First-principles data

* Ba₂TiTaO₆ (Fm-3m): GGA-PBEsol (remark: without LO-TO splitting) highest optical phonon frequency at Γ 743 cm-1